DFT results

When TaCl4 (space group C2/m) is calculated with r²SCAN+D3(BJ), the calculated largest energy gap near the Fermi level is 1.401 eV and the calculated energy of the lowest unoccupied state relative to the highest occupied state is 1.401 eV.
We ran PBEsol on a Rb substitutional on Cs in CsNO₂ (cesium nitrite) (space group P3₁21) (1 in 9) (remark: doubtful: the cell isn't fully relaxed) and found that its energy of substitution is 0.13 eV.
When MoGeO₂(112̄0) (space group R3̄m) (5.6 Å film) is calculated with vdW-DF2, the N(E) within ~0.2 eV of E_F is 0.302 states/eV per atom.
We ran HSE06 on Y3Pt2Ni (space group P4/mmm) and found that its elastic constant C33 is 179.4 GPa, its elastic constant C44 is 36.04 GPa and its Poisson's ratio ν_H in the Hill approximation is 0.319.
When neutral Cu on the Ni site in Cu₁₃Ni₂ (space group P1̄) (30-atom cell, Cu-rich) is calculated with r2SCAN, the E_form is -0.01 eV.
When Ag₄TeO₅(001) (space group I4/m) (7.8 Å film) is calculated with HSE06 (remark: doubtful: this k-mesh is coarse for a metal), the electron affinity χ is 5.03 eV.
When a S substitutional on F in InLaF₆ (space group Fm3̄m) (1 in 24) is calculated with WC, the net magnetic moment of the simulation cell (spin only) is 1 Bohr magnetons and the maximum local spin moment is 0.862 Bohr magnetons.
We ran PBEsol on the (100) surface of Fe2Pd3Ni (space group C2/m) (7.9 Å film) and found that its surface energy γ is 2.09 J/m2.
When the (110) surface of Au4Ag (space group C2/m) (10.3 Å film) is calculated with SevenNet-l3i5 (machine-learned potential) (remark: doubtful), the surface energy γ is 0.92 J/m2.
We ran PBEsol on MgH₂OCl₂(100) (space group Pnma) (13.2 Å film) and found that its IP is 7.27 eV.
When a Sn substitutional on Ta in GaTa₂C MAX phase (space group P6₃/mmc) (1 in 16) is calculated with HSE06, the N(E) within ~0.4 eV of E_F is 0.295 states/eV per atom.
We ran WC on Pd₄Pt₂TiZr (space group P4/mmm) (remark: doubtful: it includes the strain energy of another functional's geometry) and found that its formation energy referenced to the P4/mmm phases of ZrPtPd₂ and TiPtPd₂ is 5.508 meV per atom.
We ran PBEsol on In₄IrCa(001) (space group Pmma) (22.3 Å film) and found that its surface energy γ is 0.95 J/m2.
We ran PBEsol on a Be substitutional on Sn in A15 triniobium tin (space group Pm3̄n) (1 in 8) and found that its energy of substitution is 1.60 eV.
When the (010) surface of Cs2AgNbS4 (space group Fddd) (17.6 Å film) is calculated with HISS+SOC, the calculated smallest direct gap is 3.041 eV.
When Ta2WVS8 (space group P3m1) is calculated with rVV10, the N(E) within ~0.4 eV of E_F is 0.447 states/eV per atom, the spin polarization near the Fermi level is -11.11 % and the maximum local spin moment is 0.860 Bohr magnetons.
We ran r2SCAN on a neutral Al vacancy (2-fold site) in RhAl5 (space group I4/mcm) (48-atom cell) and found that its average nearest-neighbor outward relaxation at the defect site is 0.065 Å and its maximum atomic displacement in the host lattice is 0.122 Å.
We ran PET-OMat-S (machine-learned potential) on W3GaAl3Ge2 (space group C2) and found that its E_f is -0.06 eV atom⁻¹.
We ran PET-MAD-S 1.6 (machine-learned potential) on a neutral P vacancy in a sheet of AsP (32-atom cell, P-rich) and found that its E_form is 1.61 eV.
When Sn₃Se₄(110) (space group C2/m) (7.6 Å film) is calculated with optB86b-vdW, the IP is 5.16 eV.
When Au₈Pd₂Y(100) (space group C2/m) (14.4 Å film) is calculated with MGGAC, the N(E) within ~0.2 eV of E_F is 0.349 states/eV per atom.
When a Ta substitutional on Zr (site 4 of 4) in Zr₄Sr₄O₁₁ (space group P1) (1 in 8) is calculated with r²SCAN+rVV10 (remark: doubtful: the moment doesn't fit the electron count, so bands are partly filled on this k-mesh), the net magnetic moment of the simulation cell (spin only) is 0.571 Bohr magnetons and the maximum local spin moment is 0.105 Bohr magnetons.
When a Ti substitutional on Ta in Ni₃Ta (space group Pm3̄n) (1 in 8) is calculated with PBEsol, the energy of substitution is -0.08 eV.
We ran HSE06 on Rh₂CeGe₂(100) (space group I4/mmm) (6.2 Å film) (remark: doubtful) and found that its WF is 3.91 eV.